First-principles data

[GGA-PBEsol] VMnFeCo intermetallic (F-43m), (110) face, d_slab = 6.0 Å (remark: doubtful): computed band gap = 0.00 eV
[rev-vdW-DF2] Al2Cu intermetallic, film with its surfaces parallel to the (010) planes, ≈8-Å-thick layer, film plane {110} in the underlying cubic frame (remark: doubtful): density of states within about 0.2 eV of the Fermi level = 0.297 states/eV per atom
[r²SCAN] Mn2FePtNi2 (P4mm), (110) surface, 5.8 Å film: surface energy = 2.01 J/m2
[GGA-PBEsol] MnPdAl2 intermetallic (P4/mmm), (110) face, d_slab = 4.0 Å: surface energy = 1.79 J/m2